First-principles data

We ran RPBE on V_Mo on the bcc Mo(310) surface (in a larger supercell of 156 lattice sites, no surface reconstruction) (remark: the same calculation in r2SCAN missed its lab check on pure metals' adatoms) and found that its migration barrier parallel to [001] is 1.56 eV and its activation energy for migration across [001] is 1.96 eV.
When diffusion of the Si self-interstitial along the (112)[1-10] symmetric tilt grain boundary in C11b MoSi2 is calculated with PBEsol (remark: not checked against measurements), the Em along [1-10] is 1.52 eV, the Em along [11-1] is 1.14 eV, the lowest activation energy for migration along the boundary minus that in the bulk is 0.72 eV and the migration barrier in the easiest direction minus the bulk's, plus the segregation energy is -3.92 eV.
We ran r2SCAN on Cr migration by the interstitial mechanism in HfZrO4 (Pc) (an ordered alloy, path: the lowest for long-range travel along one line, charge +3) (remark: not checked against measurements) and found that its migration barrier is 3.38 eV.
We ran PBEsol on r2SCAN geometries on vacancy-mediated sodium diffusion in NiSi (nickel monosilicide) (Pnma, orthorhombic) (Si-site species + V_Si pair, cell setting with b < a < c) (remark: not checked against measurements; activation energies built on it missed their lab check) and found that its Em along [010] is 1.58 eV, its upper-bound activation energy for migration in three dimensions is 1.85 eV and its maximum saddle-point energy of the dopant-moving jumps, with the lowest dopant–vacancy pair as zero is 0.23 eV.
When Si_ad on Si/Ti-terminated Ti5Si3(10-11) (Mn5Si3 type) (unreconstructed surface, lowest-energy termination) is calculated with RPBE (remark: the same calculation in r2SCAN missed its lab check on pure metals' adatoms; a lower path may exist; uses lower magnetic states in which it wasn't relaxed), the migration barrier parallel to [010] is 1.17 eV, the Arrhenius activation energy for diffusion (formation + migration) in direction [010], stoichiometric material at 300 °C is 1.92 eV, the ΔE_mig (∥ [010], relative to lowest metastable state on path) is 0.95 eV, the activation energy for migration across [010] is 1.26 eV and the Q⊥ (E_f + Em) for diffusion perpendicular to [010], stoichiometric crystal at 300 °C is 2.01 eV.
We ran RPBE on the vacancy left by removing one Al atom from the Al-terminated (111) surface of CsCl-type OsAl (unreconstructed surface, lowest-energy termination) (remark: the same calculation in r2SCAN missed its lab check on pure metals' adatoms; its lowest form is Os vacancy plus Os on Al's site; this ideal face wouldn't be stable in equilibrium; uses lower magnetic states in which it wasn't relaxed) and found that its migration barrier is 1.79 eV and its migration barrier counted from the lowest metastable state on its path is 0.99 eV.
We ran optB86b-vdW on r2SCAN geometries on vacancy-mediated manganese diffusion in Mo2N (dimolybdenum nitride) (I41/amd, tetragonal) (occupying the Mo lattice site, associated with a missing Mo atom) (remark: not checked against measurements; the host's order may not be its lowest; the perfect host can distort, which makes this less sure; a lower path may be missing; activation energies built on it missed their lab check) and found that its Em along [100] is 2.37 eV, its upper-bound activation energy for migration in three dimensions is 2.57 eV and its maximum saddle-point energy of the dopant-moving jumps, with the lowest dopant–vacancy pair as zero is 0.72 eV.
We ran RPBE on r2SCAN geometries on vacancy-mediated aluminum diffusion in Ru (ruthenium) (P63/mmc, hexagonal) (occupying the Ru lattice site, associated with a missing Ru atom) (remark: not checked against measurements) and found that its 3D migration barrier is 1.94 eV, its maximum saddle-point energy of the dopant-moving jumps, with the lowest dopant–vacancy pair as zero is 0.81 eV and its solute–vacancy binding enthalpy at 0 K (positive when the pair is bound) is 0.22 eV.
We ran PBEsol on the Si adatom on the C49 ZrSi2(001) slab ending in a mixed Si–Zr layer (ideal bulk termination) (remark: the same calculation in r2SCAN missed its lab check on pure metals' adatoms; this ideal face wouldn't be stable in equilibrium) and found that its migration barrier parallel to [100] is 0.36 eV and its ΔE_mig (∥ [100], relative to lowest metastable state on path) is 0.12 eV.
When migration of the Fe_In–Va_In pair in bixbyite indium oxide (path: the lowest for long-range travel, charge -3) is calculated with PBEsol (remark: not checked against measurements), the migration barrier is 1.86 eV.
We ran RPBE on the Si adatom on Fe2P-structured Pd2Si(0001) with mixed Pd–Si termination (unreconstructed surface, lowest-energy termination) (remark: the same calculation in r2SCAN missed its lab check on pure metals' adatoms; the crystal distorts easily, so it may depend on the cell) and found that its migration barrier is 0.98 eV and its sum of formation and migration energies for diffusion, stoichiometric composition at 300 °C is 1.61 eV.
We ran HSE06 on migration of the Si_Al–Va_Al pair in 2H-aluminum nitride (path: the lowest for long-range travel within one plane, charge -2) (remark: not checked against measurements) and found that its migration barrier is 3.39 eV.
We ran RPBE on diffusion of the interstitial O in bulk CsCl-type RhAl (remark: not checked against measurements) and found that its migration energy is 0.38 eV.
We ran HSE06 on iron interstitial migration in 3C-silicon carbide (path: the lowest for long-range travel, charge 0) (remark: not checked against measurements) and found that its migration barrier is 2.64 eV, its volume of migration, defined as +∂Em/∂p is 5.1 Å3, its biaxial strain sensitivity of the activation energy for migration, (001) plane, tension positive, signed minimum over orientations is -141 meV/%, its maximum ∂Em/∂ε_biax over orientations, (001) plane, tensile strain positive is -50 meV/%, its min. dE_m/dε over orientations (uniaxial stress ∥ [110], tensile ε > 0) is -188 meV/% and its (∂Em/∂ε)_max over orientations, uniaxial stress along [110], tension positive is 39 meV/%.
We ran PBEsol on Al-Y divacancy in Al2Y (Fd-3m) (remark: the same calculation in r2SCAN missed its lab check on diffusion in compounds) and found that its migration barrier is 0.82 eV and its diffusion activation energy Q, E_f + Em, stoichiometric composition at 300 °C is 4.12 eV.
We ran RPBE on the Al vacancy on Al/Mo-terminated A15 Mo3Al(100) (unreconstructed surface, lowest-energy termination) (remark: the same calculation in r2SCAN missed its lab check on pure metals' adatoms; a lower path may exist; this ideal face wouldn't be stable in equilibrium) and found that its diffusion barrier along the faster of two orthogonal surface directions is 2.08 eV, its activation energy of diffusion, formation plus migration (along the faster of two perpendicular surface axes, stoichiometric crystal at 300 °C) is 4.25 eV, its Em (slower of two perpendicular surface axes) is 3.33 eV and its activation energy of diffusion, formation plus migration (along the slower of two perpendicular surface axes, stoichiometric crystal at 300 °C) is 5.50 eV.
When Al–vacancy pair on the Cu sublattice in Cu2Al3 (P-3m1, trigonal) is calculated with RPBE (remark: the same calculation in r2SCAN missed its lab check on diffusion in compounds; a lower path may exist), the activation energy for migration within the ab plane is 0.63 eV, the sum of defect formation energy and basal-plane migration barrier, stoichiometric crystal at 300 °C is 1.79 eV, the migration energy along the c axis is 1.34 eV and the c-axis diffusion activation energy Q, E_f + Em, stoichiometric composition at 300 °C is 2.50 eV.
When bromine interstitial migration in α-alumina (path: the lowest for long-range travel, charge +1) is calculated with r2SCAN (remark: not checked against measurements), the migration barrier is 1.53 eV.
We ran PBEsol on the Mo adatom on Al-terminated C2/m Al8Mo3(001) (ideal cut, lowest-energy termination, cell with β = 101°) (remark: the same calculation in r2SCAN missed its lab check on pure metals' adatoms; a lower path may exist; uses lower magnetic states in which it wasn't relaxed) and found that its activation energy for migration across [0-10] is 2.14 eV and its Q⊥ (E_f + Em) for diffusion perpendicular to [0-10], stoichiometric crystal at 300 °C is 3.09 eV.
We ran r2SCAN on diffusion of the Si self-interstitial along the (113) twin boundary in C54 TiSi2 (conventional cell with a the shortest and c the longest edge) (remark: not checked against measurements; may depend on the cell's width) and found that its Em along [1-10] is 0.65 eV, its migration barrier in the plane, perpendicular to [1-10] is 0.65 eV, its lowest activation energy for migration along the boundary minus that in the bulk is 0.59 eV and its migration barrier in the easiest direction minus the bulk's, plus the segregation energy is -1.38 eV.
When bromine interstitial migration in beta-gallium oxide (C2/m, monoclinic) (path: the lowest for long-range travel along one line, charge +1) is calculated with HSE06 (remark: not checked against measurements), the migration barrier is 0.20 eV, the volume of migration, defined as +∂Em/∂p is -2.8 Å3, the strain derivative of the migration barrier for biaxial strain in the (001) plane (tensile positive) is 41 meV/% and the slope of the hopping barrier versus tensile strain for uniaxial loading along [100] is -72 meV/%.
We ran r2SCAN on a vacant Zr site on the Al–Zr-terminated (100) surface of Zr3Al in the cubic L12 phase (as-cleaved surface cell kept, top atoms shifted to the lowest minimum found) (remark: this method missed its lab check on pure metals' adatoms; uses lower magnetic states in which it wasn't relaxed) and found that its migration barrier is 2.05 eV and its sum of formation and migration energies for diffusion, stoichiometric composition at 300 °C is 3.52 eV.
We ran RPBE on diffusion of the Si vacancy along the Σ5 (210)[001] symmetric tilt grain boundary in fluorite NiSi2 (remark: not checked against measurements) and found that its Em along [001] is 0.76 eV, its Em along [1-20] is 0.76 eV, its lowest activation energy for migration along the boundary minus that in the bulk is -0.44 eV and its migration barrier in the easiest direction minus the bulk's, plus the segregation energy is -0.56 eV.
When fluorine interstitial migration in wurtzite zinc oxide (path: the lowest for long-range travel within one plane, charge -1) is calculated with HSE06 (remark: not checked against measurements), the migration barrier is 0.72 eV.
When Si_ad on Si/Zr-terminated Zr2Si(211) (CuAl2 type) (unreconstructed surface, lowest-energy termination) is calculated with RPBE (remark: the same calculation in r2SCAN missed its lab check on pure metals' adatoms; this ideal face wouldn't be stable in equilibrium; the path runs obliquely to this direction), the migration barrier parallel to [-111] is 1.57 eV and the activation energy for migration across [-111] is 1.57 eV.
When vacancy-mediated zirconium diffusion in TiAl3 (titanium trialuminide) (I4/mmm, tetragonal) (occupying the Al lattice site, associated with a missing Al atom) is calculated with PBEsol on r2SCAN geometries (remark: not checked against measurements; an upper bound; activation energies built on it missed their lab check), the barrier to migration parallel to the (001) plane is 1.74 eV, the upper-bound activation energy for migration in three dimensions is 2.37 eV and the maximum saddle-point energy of the dopant-moving jumps, with the lowest dopant–vacancy pair as zero is 1.20 eV.
We ran RPBE on r2SCAN geometries on vacancy-mediated lithium diffusion in Rh (rhodium) (Fm-3m, cubic) (occupying the Rh lattice site, associated with a missing Rh atom) (remark: not checked against measurements) and found that its 3D migration barrier is 1.52 eV, its maximum saddle-point energy of the dopant-moving jumps, with the lowest dopant–vacancy pair as zero is 0.49 eV and its solute–vacancy binding enthalpy at 0 K (positive when the pair is bound) is 0.04 eV.
When diffusion of the Mo vacancy along the coincidence interface of tetragonal MoSi2(110) with Ru(0001) (7:19 coincidence cell, rotation angle 4.2°, Ru strained by 1.6% and 1.3%) is calculated with RPBE (remark: the same calculation in r2SCAN missed its lab check; an idealized interface), the Em along [-111] is 3.29 eV, the migration barrier in the plane, perpendicular to [-111] is 3.29 eV, the lowest activation energy for migration along the boundary minus that in the bulk is -2.04 eV and the migration barrier in the easiest direction minus the bulk's, plus the segregation energy is -3.57 eV.
When diffusion of the Si vacancy along the coincidence interface of Si-terminated CoSi2(111) with Si-terminated 3C-SiC(111) (periodic interface cell with 9:13 surface cells, 13.9° between the lattices, SiC strain 1.5% × 1.5%) is calculated with PBEsol (remark: the same calculation in r2SCAN missed its lab check; an idealized interface), the Em along [-101] is 1.47 eV, the Em along [1-21] is 1.47 eV, the lowest activation energy for migration along the boundary minus that in the bulk is -0.26 eV and the migration barrier in the easiest direction minus the bulk's, plus the segregation energy is -1.10 eV.
We ran PBEsol on migration of the Zr_Co–Va_Co pair in fluorite-type cobalt disilicide (path: the lowest for long-range travel) (remark: not checked against measurements) and found that its migration barrier is 2.29 eV.
We ran PBEsol on r2SCAN geometries on ruthenium interstitial migration in Ti2N (dititanium nitride) (P42/mnm, tetragonal) (remark: not checked against measurements; a lower, disordered structure isn't counted) and found that its Em along [001] is 0.07 eV, its 3D migration barrier is 2.15 eV and its solution energy at the highest saddle point, relative to bulk Ru is 4.64 eV.
We ran optB86b-vdW on r2SCAN geometries on vacancy-mediated nickel diffusion in TaSi2 (tantalum disilicide) (P6222, hexagonal) (occupying the Si lattice site, associated with a missing Si atom) (remark: not checked against measurements; activation energies built on it missed their lab check) and found that its Em along [001] is 1.04 eV, its upper-bound activation energy for migration in three dimensions is 1.07 eV and its maximum saddle-point energy of the dopant-moving jumps, with the lowest dopant–vacancy pair as zero is 1.04 eV.